crystal; case; method; remark; result
AlF adsorbed on Rh(111); -; optB88-vdW//rev-vdW-DF2; the same calculation in rev-vdW-DF2 missed its lab check on binding energies; "ΔG_ads (harmonic approximation, 200 °C, 10 Pa) -1.96 eV; ΔG_ads (harmonic approximation, 300 °C, 10 Pa) -1.72 eV; ΔG_ads (harmonic approximation, 400 °C, 10 Pa) -1.49 eV"
bare Mo(110); "bis(acetylacetonato)dioxomolybdenum adsorbed on a full inhibitor layer of aniline (bound by aniline → C6H6N* + ½ H2; 2.6 per nm²), less one molecule per cell,, 1.54 nm² cell"; rev-vdW-DF2//r2SCAN+rVV10; not checked against measurements; energy change on adsorption of the intact molecule (negative if bound) -4.85 eV
CH3N(C)CCHN(CH2)CH2* → CH2N(CH2)CHC* + CH3NC* step on the Ni-terminated (100) facet of δ-Ni2Si, indexed with b < a < c; -; harmonic transition-state theory on optB88-vdW//rev-vdW-DF2; the same calculation in rev-vdW-DF2 missed its lab check on barriers; "log10(k_f/s⁻¹) at 200 °C 3.9; log10(k_f/s⁻¹) at 300 °C 5.6; log10(k_f/s⁻¹) at 400 °C 6.8; log10 of the reverse rate coefficient in s⁻¹ per surface site at 300 °C, for unit coverages of the reacting species 1.7"
(110) face of silicon in which every outermost atom carries one hydrogen atom; "reaction PH2(tBu) → PH(tBu)* + H* (opening one of the surface's Si-Si bonds; PH2(tBu) = (tert-butyl)phosphine), 1.25 nm² cell, gas at 10 Pa"; transition-state theory on optB88-vdW//r2SCAN+rVV10; r2SCAN+rVV10 missed its lab check on sticking probabilities; "E_a(from adsorbed state, 250 °C) in the Arrhenius rate law 1.54 eV; log k (base 10, k in s⁻¹) for the surface reaction from the adsorbed state at 250 °C -3.1; decadic logarithm of the reverse reaction rate constant, k in s⁻¹, at 250 °C 1.5; log10 of the forward turnover frequency in s⁻¹ at 250 °C, neglecting the reverse reaction -11.6"